formula & space group & system & functional & remark & result \\
\hline
monoclinic hafnia & - & pair made of Sc at the Hf position and Ta at the Hf position, ground-state structure at each charge state q & HSEsol & not checked against measurements & relaxation volume (charge -1, Fermi level at the valence band top) 0.4 Å³; relaxation volume (charge -1, Fermi level at the conduction band bottom) -1.4 Å³ \\
tetragonal (P42/nmc) ZrO2 with Ba on 6.25% of the cation sites and Nb on 12.5% of the cation sites & - & stress-free, one quasi-random Zr26Nb4Ba2O64 cell & r²SCAN+rVV10 & the tetragonal cell is distorted, and is tetragonal only on average; the cell is held, and may deform if free & effective polar phonon frequency 242 cm-1 \\
sapphire (aluminum oxide) & - & pair made of Ga at the Al position and an O self-interstitial, charge +1, spin 1/2, about C1 symmetry, nucleus: O with 3 Al at 1.87 to 1.99 Å and 1 Ga at 1.90 Å, 2.36 Å from the atom with the most spin & HSE06 & - & net p spin on the atom (in its PAW sphere) 0.027 electrons \\
Zn4SeS3 & P-43m & interstitial As, an ordered alloy, with the pure elements as reservoirs & HSE06 & a lower state may be missing; the guest may have taken a host atom's site; not checked against measurements & formation energy with Fermi level at valence band top (charge +3) 1.25 eV \\
amorphous In-Zn-O with In:Zn = 1:5 & - & Zn atom (with a share of the trapped electrons; neighbours O at 1.95, 1.95 and 2.25 Å; nearest metal Zn at 2.35 Å; 2.14 Å from the defect) at an O vacancy holding one H (charge -1; as H on metal; the missing O was bonded to 1 In and 3 Zn; nearest metals Zn at 1.9 Å, Zn at 2.0 Å, Zn at 2.1 Å, In at 2.6 Å and Zn at 3.1 Å) & r²SCAN ΔSCF & not checked against measurements; a learned potential made the glass; metals trap two of the electrons, and in HSE06 such forms are almost never as stable as charge +1; without the cell's charged background, about 0.2 eV higher per unit of positive charge & core-level Zn 2p binding-energy shift (relative to its element's mean in the defect-free film) 0.28 eV \\
amorphous Ga-Zn-O with Ga:Zn = 1:5 & - & O atom (bonded to 4 Zn; to 5 Zn without the defect; 3.02 Å from the defect) at interstitial H (charge -1; as a hydroxyl; nearest metals Zn at 2.3 Å, Zn at 2.3 Å, Zn at 2.4 Å, Zn at 2.6 Å and Zn at 2.9 Å) & HSE06 on r²SCAN geometries & such values missed their lab check; a learned potential made the glass; it may ionize in a larger cell; metals trap two of the electrons, and in HSE06 such forms are almost never as stable as charge +1; includes a lasting rearrangement of the glass & quadrupole coupling C_Q of ¹⁷O 1.64 MHz \\
zinc-blende SiGe & F-43m & Au on Si's site, an ordered alloy, net spin 2 μB at charge +1 and 1 μB at charge 0 & HSE06 & the spin is unsure & mass-weighted displacement ΔQ between the charge states (+1/0) 2.27 amu^½ Å; largest displacement of an atom between the charge states (+1/0) 0.10 Å \\
In-Ga-Zn oxide (amorphous, 5:1:3 metal atomic ratio) & - & Ga atom (with a share of the trapped electrons; neighbours O at 1.95, 1.98, 2.05 and 2.15 Å; nearest metal Zn at 2.75 Å; 1.56 Å from the defect) at an O vacancy with one H 3.0 Å away (charge -1; as H on metal; the missing O was bonded to 1 Ga and 2 Zn; the metals nearest to the vacant site are Ga at 1.6 Å, Zn at 1.7 Å, Zn at 2.0 Å, Zn at 3.0 Å and Zn at 3.2 Å) & LAK on r²SCAN geometries & such values missed their lab check; a learned potential made the glass; it may ionize in a larger cell; metals trap two of the electrons, and in HSE06 such forms are almost never as stable as charge +1 & quadrupole coupling C_Q of ⁷¹Ga -16.9 MHz; field-gradient asymmetry η 0.18 \\
amorphous Ga2O3 & - & O atom (bonded to 3 Ga; 3.70 Å from the defect) at interstitial H (charge -1; as H on metal; nearest metals Ga at 1.6 Å, Ga at 1.8 Å, Ga at 2.8 Å, Ga at 2.8 Å and Ga at 3.0 Å) & LAK on r²SCAN geometries & such values missed their lab check; a learned potential made the glass; usually not the lowest form at this charge; includes a lasting rearrangement of the glass & quadrupole coupling C_Q of ¹⁷O 4.31 MHz \\
In-Ga-Zn oxide (amorphous, 4:1:1 metal atomic ratio) & - & In atom (bonded to 5 O at 2.05 to 2.50 Å), defect-free, melt-quenched sample 6 & LAK on r²SCAN geometries & such values missed their lab check, which had only other elements; a learned potential made the glass & quadrupole coupling C_Q of ¹¹⁵In -304 MHz \\
carbon & Fd-3m, #227 & pair made of a substitutional Mg dopant and a substitutional S dopant, charge 0, atom: C with 3 C at 1.47 to 1.55 Å and 1 Mg at 1.80 Å, 1.8 Å from the defect & HSE06 ΔSCF on r²SCAN geometries & such values missed their lab check; one k-point can split like atoms by about 0.3 eV & core-level C 1s binding-energy shift (relative to the perfect crystal) -2.94 eV \\
Ga atom occupying an W site in amorphous WSi2 & - & averaged over sites & r2SCAN & not checked against measurements; a learned potential made the glass; some hops differ from the host atom's; only 2 sites gave a value; sites were chosen for an easy hop of the host's atom & binding energy to a neighbouring W vacancy (positive if they attract) 0.40 eV; activation energy of the vacancy hop relative to W's own (barrier difference less binding) -1.50 eV \\
wurtzite aluminum nitride & P63mc, #186 & pair made of C at the N position and S at the N position, charge +1, spin 1/2, about Cs symmetry, nucleus: Al with 3 N at 1.85 to 1.86 Å and 1 S at 2.21 Å, 3.15 Å from the atom with the most spin & PBEsol on HSE06 geometries & - & quadrupole coupling eQVzz/h of ²⁷Al 12.0 MHz; net spin on the atom (in its Voronoi cell) 0.001 electrons \\
In-Ga-Zn oxide (amorphous, 2:1:2 metal atomic ratio) & - & O atom (bonded to 2 In and 1 Zn; 3.44 Å from the defect) at interstitial H (charge +1; as a hydroxyl; nearest metals Zn at 2.5 Å, In at 2.6 Å, In at 2.7 Å, Zn at 2.9 Å and In at 3.1 Å) & HSE06 on r²SCAN geometries & such values missed their lab check; a learned potential made the glass & quadrupole coupling C_Q of ¹⁷O -3.81 MHz \\
decomposition of SiH3Cl* to SiH3* + Cl* over silicon-terminated NbSi2(10-12) with preadsorbed iodine (5.2 atoms/nm²) & - & simulation cell of 1.53 nm² in the surface plane & rev-vdW-DF2 & this method missed its lab check on clean surfaces' barriers; the layer rearranges into a higher form than its reference, and a lower one may exist; an adsorbed state may be short-lived; the saddle has no imaginary mode on a rigid slab; the surface itself rearranges & reverse activation barrier from the separately adsorbed products 1.04 eV \\
unsupported (100) thin film of I41/amd anatase TiO2 with a thickness of 8 metal-atom layers & - & 2×1 supercell, on each face 2 × (3 O → 2 N) per 72 Å² & one-shot HSE06 on r²SCAN+rVV10 orbitals and geometries & not checked against measurements; the k-mesh can miss a band edge & ionisation energy (mean of both faces) 6.63 eV \\
gallium(III) arsenide & F-43m, #216 & substitutional Cd on the Ga site at the Ga-core 90° Shockley partial, Burgers vector 1/6⟨112⟩, line along ⟨110⟩, glide plane (111), core structure: glide set, with the double-period reconstruction, one defect per 16.0 Å of line & HSE06 on r²SCAN geometries & the same calculation in r2SCAN missed its lab check in Si; includes the potential of a charged line, which depends on the cell & binding energy to the dislocation (positive if they attract, Fermi level 0.45 eV above the valence band) 0.88 eV; binding energy to the dislocation (positive if they attract, Fermi level 1.19 eV above the valence band) 0.22 eV \\
Ga at the coincidence-site-lattice interface Cu(111)/bcc Ta(110) & - & lowest-energy site, 1 solute atom per 0.78 nm², 14:10 coincidence of surface unit cells, 10.2° in-plane rotation, Ta strained by 3.1% and -2.7% & r2SCAN & an idealized interface, with no sites tried inside the Ta & shortest Ga-Cu distance from the solute 2.49 Å; shortest Ga-Ta distance from the solute 2.74 Å; Bader charge of the Ga solute -0.04 e; Voronoi volume of the Ga solute 13.2 Å³ \\
ditantalum nitride & P-31m, #162 & vacancy-mediated migration of Hf, substitutional on the Ta site, paired with V_Ta & PBEsol on r²SCAN geometries & not checked against measurements; activation energies built on it missed their lab check & migration barrier (within the (001) plane) 3.70 eV; upper bound on the migration barrier (in all three dimensions) 4.37 eV; top of the highest hop in which the guest moves (above the lowest guest-vacancy pair) 3.58 eV \\
Ca-site co-substituted CaTiO3 perovskite (1 La + 1 Li, 8-f.u. cell) & - & lowest-energy configuration found, zero stress, space group Pm, pseudocubic axes with a ≤ b ≤ c & PBEsol & not checked against measurements; the perovskite cell's tilts and polarity may come from its cation order; the cell is polar, so this may be a frozen ferroelectric's response; includes local shifts around the defects & ionic polarization from formal charges 21.3 μC/cm² \\
one Cl atom on free-standing graphene with a divacancy whose 4 rim atoms are replaced by N and O in turn & - & at the transition state for permeation & r²SCAN+rVV10 & bonds of the sheet break open & distance from the sheet's mid-plane 1.96 Å; Bader charge of Cl -0.11 e; magnetic moment in the PAW sphere of Cl 0.01 μB; shortest distance from the guest Cl to the sheet's C 1.71 Å; largest displacement of an atom of the sheet 2.35 Å; deformation energy of the sheet 4.66 eV \\
acid dissociation [Ga(CH3N5)2(OH)2(H2O)2]⁺(aq) ⇌ [Ga(CH2N5)(CH3N5)(OH)2(H2O)](aq) + H2O + H⁺(aq) & - & ligand, in any protonation state: 5-aminotetrazolate & r²SCAN-D4/SMD//B3LYP-D4 with no outer waters and a literature proton hydration energy & the same calculation in ωB97M-V/SMD missed its lab check; the method's mean absolute error on like measurements is 4.0 log units & pKa at 25 °C 3.7 \\
Ga_i in amorphous Ru50Zr50 & - & initial guess: largest voids, structure relaxed, mean across sites & r2SCAN & this method missed its lab check; a learned potential made the glass; single hops understate the barrier to diffusion & barrier of the easiest single hop 1.12 eV \\
shorted thin-film capacitor of wurtzite-structured Al0.67Sc0.33N(0001) with Ti-terminated TiN(111) as top and bottom electrodes & - & 8 cation planes thick, ordered alloy with zigzag chains of the rarer cation, rock-salt TiN strained to fit the film, single domain, with Al in place of the metal of the electrode's first plane at its top interface, polarized toward the top interface & TASK on r²SCAN+rVV10 geometries & not checked against measurements; the electrode is strained by up to 5.6% & out-of-plane electric field in the film (negative if it opposes the polarization) 6.7 MV/cm \\